Calculated properties

ordered ScIn0.5Ga0.5O3 in R3 (biaxial ε∥ = +1.5%, (0001) plane) was studied in DFT (r2SCAN), where its strain normal to the (0001) plane equals -1.387 %. Ti4VCN4 in R3m was studied in PW91, where its volume equals 9.5 Å³ per atom. MnFe2NiB2 in Fmm2 was studied in DFT (r2SCAN), where its net moment equals 1.20 μB per atom. Within PBE+D3(BJ), SrCaPI in Pmm2 (at 4.5 gigapascals) is found to have a computed band gap of 0.89 eV. BaSrZrPbO6 in F-43m was studied in LAK, where its energy of formation equals -2.80 eV per atom. An isolated sheet of Nb3Se4 (niobium selenide) was studied in PET-MAD-S 1.6 (machine-learned potential), where its energy of formation equals -0.65 eV per atom. CoSi2 in P6/mmm was studied in WC (remark: doubtful), where its net moment equals 0.00 μB per atom. Within MACE-MPA-0+D3(BJ) (machine-learned potential), PbSrTi2O6 in P4mm (remark: without LO-TO splitting) is found to have a top optical phonon of 792 cm⁻¹. Within PBE+U, EuRh6Ge4 (europium rhodium germanide) in P-6m2 is found to have a volume of 16.1 Å³ per atom. Experimentally, MnS2 (pyrite, Pa-3) has an ordered moment of 5 μB (for Mn). MnS2 in Pa-3 (spins ferromagnetic) was studied in DFT-PBEsol, where its spin polarisation near the Fermi level equals -94.60 % and its largest spin moment on one atom equals 1.097 μB. Within DFT-PBE, ordered Sn0.5Ge2.5N4 in R-3m (uniaxially strained by +2% along [1-100]) is found to have a hole mass (harmonic mean over directions) of 0.831 m_e, an energy relative to the unstrained cell of 4.476 meV/atom and a uniaxial stress, positive in tension of 6.723 GPa. Within MACE-MPA-0 (machine-learned potential), TaTiIr2 in P4/mmm is found to have an energy of formation of -0.72 eV per atom.